Task: estimate the rev-vdW-DF2 result for ordered P2Te0.25Se2.75 [P1, triclinic].
Answer: calculated band gap 1.27 eV

Task: estimate the GGA-PBEsol result for SrLaCu2Ge12 [I4/mmm, tetragonal] ((100) biaxial strain, ε = -1%).
Answer: volume 20.3 Å³/atom